Within r2SCAN+rVV10, an O atom (in C4H12NOSi; bonded to C and Si; accepting an H bond from O) of the adsorbed product of the step O-SiMe2(NMe2)* + N2O → O-SiMe(NMe2)(OMe)* + N2 (earlier: SiMe2(NMe2)2 binds at O-H and loses NMe2 as HNMe2) on (101) face of alpha-cristobalite SiO₂ carrying 4.9 hydroxyls per square nanometre as single silanols (coverage 0.61 per nm²) (remark: the product may have lower forms) is found to have an O–C bond length of 1.44 Å, an O–Si bond length of 1.65 Å, a H-bond distance as acceptor, measured to the H on the donor O of 1.92 Å and a vertical distance above the highest heavy atom of the adsorbate-free surface of 1.3 Å.
Within r2SCAN+rVV10, an O atom (in CHO2; bonded to C, and to Ru of the surface) of reacted HCOOH (split into CHO2 (on Ru) and H (on Ru)) on clean Ru(0001) (coverage 0.99 per nm²) (remark: other products may be lower) is found to have an O–C bond length of 1.26 Å, a d(O–Ru_surf) of 2.16 Å and a vertical distance above the highest heavy atom of the adsorbate-free surface of 2.1 Å.
Within r2SCAN+rVV10, an O atom (in C8H8O2Ru; bonded to C) of the adsorbed product of the step Ru(chd)(CO)3 → Ru(chd)(CO)2* + CO (chd = 1,3-cyclohexadiene) on hydroxylated (-111) surface of monoclinic HfO₂ with 2.3 terminal and 2.3 bridging OH groups per nm² (coverage 0.76 per nm²) (remark: the product may have lower forms) is found to have an O–C bond length of 1.15 Å and a vertical distance above the highest heavy atom of the adsorbate-free surface of 3.3 Å.